First-principles data

orthorhombic SbP (Aem2), 2D slab, 4-layer slab by PBE+D3(BJ) -> mean nearest-neighbour distance 2.463 Å, thickness between the outermost atoms 18.34 Å, mean layer spacing 5.284 Å
orthorhombic MgSiN$_{2}$ (100) surface (Pna2$_{1}$), film thickness 10.6 Å by DFT (PBE) -> mean nearest-neighbour distance 1.790 Å, distance between the top and bottom atomic planes of the slab 9.055 Å, minimum interatomic distance 1.650 Å
Ga$_{8}$Se$_{5}$S$_{3}$, 2D slab by DFT (PBE) -> mean nearest-neighbour distance 2.428 Å, thickness between the outermost atoms 4.939 Å, lattice parameter a 3.757 Å, cell parameter along the b axis 12.99 Å, average distance from Ga to its 4 nearest neighbors 2.459 Å
TiVC2 (R-3m), (10-10) surface, 5.2 Å film by DFT (PBE) -> mean nearest-neighbour distance 1.939 Å, distance between the top and bottom atomic planes of the slab 4.197 Å, minimum interatomic distance 1.848 Å
tetragonal GdNaO$_{2}$ (001) surface (I4$_{1}$/amd), film thickness 10.6 Å by DFT (PBE) -> mean nearest-neighbour distance 2.303 Å, distance between the top and bottom atomic planes of the slab 8.347 Å, minimum interatomic distance 2.207 Å
K3AuGe4 (Pmmn), (100) surface, 13.1 Å film by DFT (PBEsol) -> mean nearest-neighbour distance 2.787 Å, distance between the top and bottom atomic planes of the slab 12.22 Å, minimum interatomic distance 2.537 Å
monoclinic VZrSe$_{2}$Te$_{2}$ (Pm), 2D slab, 2-layer slab by PBE+D3(BJ) -> mean nearest-neighbour distance 2.623 Å, thickness between the outermost atoms 9.763 Å, mean layer spacing 6.290 Å
L12 FePd3 (Pm-3m), (111) surface, 4.4 Å film by DFT (PBEsol) -> mean nearest-neighbour distance 2.559 Å, distance between the top and bottom atomic planes of the slab 2.240 Å, minimum interatomic distance 2.559 Å
trigonal GeSi$_{4}$C (11$\bar{2}$0) surface (P3m1), film thickness 7.2 Å by DFT (PBEsol) -> mean nearest-neighbour distance 2.140 Å, distance between the top and bottom atomic planes of the slab 6.600 Å, minimum interatomic distance 1.867 Å
monoclinic SnZnO$_{3}$ (001) surface (C2/m), film thickness 11.6 Å by DFT-LDA -> mean nearest-neighbour distance 1.929 Å, distance between the top and bottom atomic planes of the slab 10.47 Å, minimum interatomic distance 1.854 Å
ferrite (Fe), (001) slab, film thickness 5.7 Å by DFT (PBE) -> mean nearest-neighbour distance 2.436 Å, distance between the top and bottom atomic planes of the slab 4.277 Å, minimum interatomic distance 2.436 Å
MoW, film with its surfaces parallel to the (001) planes, slab thickness ca. 9 Å, Miller indices {110} in the underlying cubic lattice, Ru substitution at the outermost Mo positions by DFT (PBE) -> mean nearest-neighbour distance 2.631 Å, thickness between the outermost atoms 6.589 Å, nearest-neighbor distance between a substituted site and the rest of the film 2.606 Å
rhombohedral GaInO$_{2}$ (R3m), 2D slab, 3-layer slab by PBE+D3(BJ) -> mean nearest-neighbour distance 2.044 Å, thickness between the outermost atoms 17.40 Å, mean layer spacing 6.589 Å
rock-salt LiCl (Fm-3m), (110) surface, 12.6 Å film by DFT (PBEsol) -> mean nearest-neighbour distance 2.443 Å
TiMoN2 (P63/mmc), (11-20) surface, 4.3 Å film by DFT (PBE) -> mean nearest-neighbour distance 2.012 Å, distance between the top and bottom atomic planes of the slab 2.781 Å, minimum interatomic distance 1.930 Å
WMoTe4 (Pmma), sheet, 1 layer by rVV10 -> mean nearest-neighbour distance 2.764 Å, thickness between the outermost atoms 3.658 Å, lattice parameter a 3.592 Å, cell parameter along the b axis 6.224 Å